Calculated properties

Task: estimate the DFT (PBEsol) result for the Co4 Ni1 Pt4(100) surface [I4/mmm] (7.9 Å film).
Answer: surface energy 2.54 J m⁻²

Q: What does DFT (PBEsol) give for the Al3 As1 Sb2(100) surface [I4̄m2] (6.4 Å film)?
A: The surface energy is 0.70 J m⁻².

Task: estimate the hybrid DFT (HSE06) result for the Ag3 Au3 In2(112̄0) surface [P3m1] (5.9 Å film) (remark: doubtful: it includes the strain energy of another functional's geometry).
Answer: surface energy 0.62 J m⁻²

Q: What does DFT (LDA) give for the Fe1 Ga3 Sc3 Sn2(101̄0) surface [P6̄2m] (6.0 Å film) (remark: doubtful: it includes the strain energy of another functional's geometry)?
A: The surface energy is 1.22 J m⁻².

Q: What does HSEsol give for the Ag4 Cu1(100) surface [Cmcm] (5.9 Å film) (remark: doubtful: it includes the strain energy of another functional's geometry)?
A: The surface energy is 1.12 J m⁻².

Task: estimate the HSE03 result for the ordered AlP₀.₄Sb₀.₆(112̄0) surface [R3m] (6.2 Å film) (remark: doubtful: it includes the strain energy of another functional's geometry).
Answer: surface energy 0.66 J m⁻²

Q: What does DFT (r2SCAN) give for the (100) surface of Co3Ga2Ge2 [Immm] (3.9 Å film)?
A: The surface energy is 1.33 J m⁻².

Task: estimate the DFT (PBEsol) result for the Fe1 Si1(110) surface [Pm3̄m] (17.4 Å film).
Answer: surface energy 1.99 J m⁻²